DFT results

one added water molecule (whole or as two hydroxyls) in amorphous InGaZnO4 of low density (4.75 g/cm³), at a site beside a void where it rests at charge 0 as two hydroxyls, with O bonded to Ga at 1.84 Å, In at 2.45 Å, and O bonded to Zn at 1.92 Å, In at 2.25 Å, Fermi level at the conduction band minimum, against water vapour | DD-PBE0 (remark: a learned potential made the glass; not checked against measurements, and a related check on crystals missed; without dispersion; one site in one model) | E_f (q = 0): -1.42 eV
interstitial O in amorphous In-Ga oxide (In:Ga = 1:2), at a site where it rests at charge 0 as a peroxide ion, with O bonded to Ga at 1.83 Å, In at 2.26 Å, and O bonded to In at 2.14 Å, In at 2.45 Å, Fermi level at the conduction band minimum, against ½O2 | DFT (r2SCAN) (remark: a learned potential made the glass; not checked against measurements, and a related check on crystals missed; one site in one model; includes a lasting rearrangement of the glass) | E_f (q = -2): -1.27 eV
O vacancy in amorphous In–Ga–Zn–O with a cation ratio In:Ga:Zn of 2:1:2, mean over 5 sites with 1 In + 1 Ga + 1 Zn around the O site, Fermi level at the conduction band minimum, against ½O2 | hybrid DFT (HSE06) (remark: a learned potential made the glass; not checked against measurements; some of its traps are shallow in r2SCAN, and may ionise in a larger cell) | E_f (q = 0): 3.39 eV
chain-C6 adsorbed on Mo(110), chain-C6: a chain of bare carbon atoms | optB88-vdW//rev-vdW-DF2 (remark: the same calculation in rev-vdW-DF2 missed its lab check) | formation energy relative to CH4(g) and H2(g): 6.86 eV
holes self-trapped as a peroxide in the +2 charge state in amorphous indium zinc oxide (In:Zn atomic ratio 5:1), on atoms within a few Å of an O site at the top of the valence band, originally bonded to Zn at 1.94 Å, In at 2.08 Å, In at 2.11 Å, Zn at 2.18 Å, Fermi level at the conduction band minimum, against the perfect film | hybrid DFT (HSE06) (remark: a learned potential made the glass; not checked against measurements, and a related check on crystals missed; one site in one model) | E_f (q = +2): 1.88 eV
SiClOH adsorbed on Si-terminated tetragonal MoSi2(112) | r2SCAN+rVV10//rev-vdW-DF2 (remark: the same calculation in rev-vdW-DF2 missed its lab check) | ΔE_form (ref. H2O(g), SiH4(g), HCl(g), H2(g)): -2.38 eV
P2 adsorbed on Ir(111) | RPBE//rev-vdW-DF2 (remark: the same calculation in rev-vdW-DF2 missed its lab check) | formation energy relative to PH3(g) and H2(g): -2.69 eV
atomic O adsorbed on Co/Si-terminated CoSi(100) precovered with 13.7 Si per nm², 1.17 nm² cell | r2SCAN+rVV10//rev-vdW-DF2 (remark: the same calculation in rev-vdW-DF2 missed its lab check on clean surfaces; the slab's lower magnetic state isn't used) | formation energy relative to H2O(g) and H2(g): -1.64 eV | change in adsorption energy relative to the clean surface (positive = weaker binding): -1.18 eV
O_i in a-In-Ga-O (In:Ga = 1:5), at a site where it rests at charge 0 as a peroxide ion, with O bonded to Ga at 1.89 Å, In at 2.19 Å, and O bonded to Ga at 1.92 Å, Ga at 1.99 Å, Fermi level at the conduction band minimum, against ½O2 | HISS (remark: a learned potential made the glass; not checked against measurements, and a related check on crystals missed; a single hole may be bound too weakly; one site in one model; a lower form of another sort isn't counted) | E_f (q = -1): -0.24 eV
Ti(N(CH3)2)2 adsorbed on Si/Ti-terminated C54-TiSi2(131) (axes a < b < c) | r2SCAN+rVV10//rev-vdW-DF2 (remark: the same calculation in rev-vdW-DF2 missed its lab check) | energy of formation from Ti(s), CH4(g), NH3(g) and H2(g): 0.10 eV
Ru(0001) with adsorbed Al(CH3)3F | rev-vdW-DF2 (remark: this method missed its lab check; a bond is so stretched that an adsorbate may be little more than its pieces; a pose with a barely broken bond is lower; some starts fell apart, so it may be short-lived) | energy of formation from Al(s), CH4(g), HF(g) and H2(g): -1.70 eV
Pt(cyclo[C(CH2)CHCHCHCH]) adsorbed on Si-terminated PtSi(011) (axes b < a < c) | rev-vdW-DF2 (remark: this method missed its lab check) | formation energy referenced to solid Pt and gas-phase CH4 and H2: 5.04 eV
CH3C(CH2)NCCHN adsorbed on the Al/Co-terminated CoAl(110) surface | r2SCAN+rVV10//rev-vdW-DF2 (remark: the same calculation in rev-vdW-DF2 missed its lab check; the slab's lower magnetic state isn't used) | formation energy relative to CH4(g), NH3(g) and H2(g): 5.65 eV
near-interface oxygen vacancy in a-Al2O3/a-InGa3Zn2O8, a-Al2O3 side, 3.0 Å from interface 1, site with 3 Al nearest neighbors, Fermi level at the valence band maximum of a-InGa3Zn2O8, O2 molecule reference | hybrid DFT (HSE06) (remark: one site in one model; a nearby site is lower; a lower state of another sort isn't counted; a lower structure may be missing; not checked against measurements) | E_f (q = +2): -0.03 eV
SiF3 adsorbed on Si-terminated NiSi2(111) | rev-vdW-DF2 (remark: this method missed its lab check) | formation energy relative to HF(g), SiH4(g) and H2(g): -4.41 eV
Cl_i in a-In-Ga-O (In:Ga = 3:1), at a site where it rests at charge -1 as a chloride ion, with Cl bonded to In at 2.58 Å, In at 2.63 Å, In at 2.69 Å, In at 2.95 Å, Fermi level at the conduction band minimum, against ½Cl2 | DD-PBE0 (remark: a learned potential made the glass; not checked against measurements; one site in one model; includes a lasting rearrangement of the glass) | E_f (q = -1): -0.38 eV